{"compound": "GaAl7N8", "space_group": "Cm", "system": "Re on Al's site, an ordered alloy, on the 4b site with 4 N neighbours at a mean 1.89 Å", "method": "r2SCAN meta-GGA", "distance from the Re atom to its nearest neighbour, N (charge -2) [Å]": 1.79, "displacement of the Re atom from the lattice site (charge -2) [Å]": 0.63}
{"compound": "H-capped Si(110) (one H per first-layer Si) functionalized with 4.8 F per nm² by displacement of H", "system": "recoil ejection of SiF from the surface, entire SiF fragment knocked perpendicularly away from the surface, initially held by 3 Si–Si bonds with its Si atom 1.29 Å lower than the highest atom, lateral cell area 1.25 nm², 0 K", "method": "r2SCAN molecular dynamics", "remark": "not checked against measurements", "outward kinetic energy left to the SiF once it has escaped (estimated after a recoil of 9.502 eV) [eV]": 0.24}